Simulation summary

As2GaIn3P2 [#8], +2% (001) biaxial strain / PBE0 (remark: doubtful: the step to a band edge, which was taken from another method's bands, may not hold here) / calculated smallest direct gap: 0.838 eV